| formula | symmetry | system | lab value | functional | calculated E_g [eV] |
|---|---|---|---|---|---|
| Hg2ZnTe3 | P3m1 | (11-20) surface, 6.7 Å film | - | r2SCAN | 1.3 |
| TaSe₂ | Cmce, #64 | ultrathin sheet, layer number N = 1 | bulk TaSe2 (2H, P63/mmc): band gap = 0 eV (a metal, no gap) | HSEsol+SOC | 0.0 |
| MgTe | P4₂/mnm, #136 | - | MgTe (phase not stated): band gap = 3.49 eV | HSE06 | 3.3 |
| Sc6SiS5 | C2/m | (010) surface, 16.5 Å film | - | HSE06 | 0.0 |
| (110)-oriented ZnRh₂Mo surface | P4/mmm, #123 | film 5.9 angstroms in thickness | - | HSEsol | 0.0 |
| Cr₂V₅Ti | I4/mmm, #139 | - | - | PBEsol | 0.0 |
| SnZrMg | P4/nmm, #129 | - | - | r2SCAN+rVV10 | 0.0 |
| (100)-oriented Zn₂Cd₃S₂Te₃ surface | Imm2, #44 | film 6.4 angstroms in thickness | - | HISS | 2.1 |